Calculated properties

r²SCAN gives orthorhombic Ra2UO3N (space group Immm) an average QTAIM charge of Ra of 1.56 e, an average QTAIM charge of U of 2.55 e, an average QTAIM charge of O of -1.36 e and an average QTAIM charge of N of -1.57 e.

r2SCAN+rVV10 predicts that monoclinic K2TeBr6 (space group P21/c) has a stiffness coefficient c11 of 20.5 GPa, a stiffness coefficient c12 of 11.6 GPa, a stiffness coefficient c13 of 13.1 GPa, a stiffness coefficient c22 of 17.6 GPa, a stiffness coefficient c23 of 12.9 GPa and a stiffness coefficient c33 of 22.8 GPa.

r²SCAN gives tetragonal W2Fe5SiB2 (space group P4/mbm) a ΔEf of -0.16 eV/atom.

r²SCAN predicts that monoclinic MoRhPd4 (space group P2/m) has a Mo–Pd nearest-neighbor distance of 2.69 Å and a Rh–Pd nearest-neighbor distance of 2.72 Å.

r2SCAN+rVV10 gives orthorhombic Sr3InBi3 (space group Pnma) a modulus of rigidity of 19.7 GPa, a tensile modulus of 49.2 GPa, a transverse contraction ratio of 0.25, a D_calc of 6.59 g/cc, a bulk modulus −V(∂P/∂V) of 32.4 GPa and a universal elastic anisotropy (AU) of 0.10.

r²SCAN predicts that monoclinic PtCu5 (space group C2/m) has a ΔEf of -0.10 eV/atom.

r2SCAN+rVV10 shifted to the HSE06 gap predicts that orthorhombic RbCdBr3 (space group Pnma) has a refractive index n (λ → ∞) of 1.87, a high-frequency dielectric constant of 3.50, an index of refraction at 589 nm of 1.92, a birefringence Δn at long wavelengths of 0.015, an optical anisotropy Δn (589 nm) of 0.016 and an Abbe number (νd) of 28.

r²SCAN predicts that monoclinic Ca2Ag3AsO6 (space group C2/m) has a calcium electric field gradient (Vzz) of 4.57 ×10²¹ V/m², an EFG asymmetry parameter η at the Ca site of 0.01, a Ca quadrupolar coupling constant CQ (absolute value) of 4.51 MHz, a highest Ca NQR frequency of 0.967 MHz, an arsenic electric field gradient (Vzz) of -0.29 ×10²¹ V/m² and an EFG asymmetry parameter η at the As site of 0.81.

r²SCAN predicts that rhombohedral MgB9N (space group R-3m) has a mh* (ab plane) of 1.2 m0 and a c-axis hole mass mh,c of 0.50 m0.

r²SCAN predicts that Hf4CoCu (space group P4/mmm) has a volume of 18.2 Å³/atom.

r2SCAN+rVV10 gives monoclinic Rb2PbSb2 (space group C2/m) a lead electric field gradient (Vzz) of 14.8 ×10²¹ V/m² and an EFG asymmetry parameter η at the Pb site of 0.78.

r²SCAN gives tetragonal Ba2Rh4SnSb3 (space group P-4m2) a Ba 5p electron count per atom (filled states) of 6.0, a centroid of the occupied Ba 5p PDOS (EF = 0) of -13.26 eV, a Rh 4d electron count per atom (filled states) of 8.6, a centroid of the occupied Rh 4d PDOS (EF = 0) of -2.33 eV, a Sn 5s electron count per atom (filled states) of 1.5 and a centroid of the occupied Sn 5s PDOS (EF = 0) of -7.48 eV.

r2SCAN shifted to the HSE06 gap+SOC predicts that orthorhombic SrPbHf2O6 (space group Imm2) has an energy at which direct absorption first reaches 1 per micrometre of 4.36 eV, a calculated energy difference ΔE (absorption onset minus band gap) of 0.16 eV, an energy at which direct absorption first reaches 10 per micrometre of 4.48 eV, a 589 nm absorption coefficient due to k-conserving transitions of 0.00 per μm and an ideal solar cell efficiency for a 0.5 μm thick absorber with direct absorption only of 0.0 %.

r²SCAN gives ThTl3 (space group Pm-3m) a Th–Tl nearest-neighbor distance of 3.40 Å.

r²SCAN predicts that hexagonal EuPd2Pt3 (space group P6/mmm) has a ΔEf of -0.61 eV/atom.

r2SCAN+rVV10 shifted to the HSE06 gap predicts that orthorhombic RbNaAg2Cl4 (space group I222) has an energy at which direct absorption first reaches 1 per micrometre of 3.86 eV, a calculated energy difference ΔE (absorption onset minus band gap) of 1.03 eV, an energy at which direct absorption first reaches 10 per micrometre of 4.69 eV, a 589 nm absorption coefficient due to k-conserving transitions of 0.00 per μm and an ideal solar cell efficiency for a 0.5 μm thick absorber with direct absorption only of 0.1 %.

r²SCAN gives rhombohedral ordered Mg0.5Hg0.5O (space group R-3m) a stiffness coefficient c11 of 154 GPa, a stiffness coefficient c12 of 49.8 GPa, a stiffness coefficient c13 of 55.2 GPa, a stiffness coefficient c33 of 433 GPa, a stiffness coefficient c44 of 3.7 GPa and a stiffness coefficient c14 of 1.5 GPa.

r2SCAN+rVV10 gives trigonal Bi2In2Te5 (space group P-3m1) an interband contribution to ε2 at 3 eV of 13 and an interband contribution to ε2 at 5 eV of 4.4.

r²SCAN predicts that the Mössbauer signal from 193Ir nuclei in tetragonal Y2TiIr4Ge3 (space group P-4m2) has a ⟨δ⟩ relative to Ir metal of 0.43 mm/s.

r2SCAN+rVV10 predicts that tetragonal Cs2TcCl5F (space group I4mm) has a volume of 28.3 Å³/atom.

r²SCAN predicts that PdAsTe (space group P213) has an avg. Bader vol. (Pd) of 18.0 Å^3, an avg. Bader vol. (As) of 20.4 Å^3 and an avg. Bader vol. (Te) of 26.2 Å^3.

r²SCAN predicts that LiYMo2O8 (space group P-1) has a stiffness coefficient c24 of -3.1 GPa, a stiffness coefficient c25 of 6.8 GPa, a stiffness coefficient c26 of 0.7 GPa, a stiffness coefficient c34 of -9.2 GPa, a stiffness coefficient c35 of 9.2 GPa and a stiffness coefficient c36 of -4.0 GPa.

r²SCAN gives HfZr4 (space group Imma) an absorption cross section per unit volume of a small sphere in water from 400 to 700 nm of 13 μm²/μm³ and an absorption cross section per unit volume of a small sphere in water from 700 to 1350 nm of 4.8 μm²/μm³.

r²SCAN predicts that orthorhombic Cm2S3 (space group Pnma) has a Cm spin moment magnitude (with SOC) of 6.55 Bohr magnetons.

r2SCAN shifted to the HSE06 gap predicts that monoclinic TlS2IO8 (space group C2/m) has an energy at which direct absorption first reaches 1 per micrometre of 4.22 eV, a calculated energy difference ΔE (absorption onset minus band gap) of 0.23 eV, an energy at which direct absorption first reaches 10 per micrometre of 4.38 eV, a 589 nm absorption coefficient due to k-conserving transitions of 0.00 per μm and an ideal solar cell efficiency for a 0.5 μm thick absorber with direct absorption only of 0.0 %.

r2SCAN+rVV10 predicts that triclinic C19H16N2O2S (space group P-1) has a hole effective mass at 22° from the a* axis of 2.6 m0, an effective hole mass along a direction 11 degrees from the crystallographic b axis of 6.9 m0 and a hole effective mass at 4° from the normal to the ab plane of 43 m0.

r²SCAN gives hexagonal Mg3Rh2PdIn3 (space group P-62m) an In quadrupolar coupling constant CQ (absolute value) of 129 MHz and a highest In NQR frequency of 20.7 MHz.

r²SCAN gives NbRhZn (space group P63/mmc) an absorption cross section per unit volume of a small sphere in water from 400 to 700 nm of 9.8 μm²/μm³ and an absorption cross section per unit volume of a small sphere in water from 700 to 1350 nm of 4.5 μm²/μm³.

r²SCAN gives Mg2Au4Zn (space group C2/m) a Zn quadrupolar coupling constant CQ (absolute value) of 5.39 MHz and a highest Zn NQR frequency of 1.44 MHz.

r2SCAN+rVV10 gives Rb2UPuSe6 (space group Fm-3m) a volume of 32.0 Å³/atom.

r²SCAN gives NiGa2Se4 (space group P1) an electron effective mass at 18° from the normal to the ac plane of 5.8 m0, an electron m* at 11° relative to [111] of 7.2 m0 and an electron effective mass m* along a direction tilted 24° from the reciprocal axis a* of 14 m0.

r²SCAN predicts that SrGa (space group P-1) has a Ga–Ga nearest-neighbor distance of 2.60 Å and a Sr–Ga nearest-neighbor distance of 3.23 Å.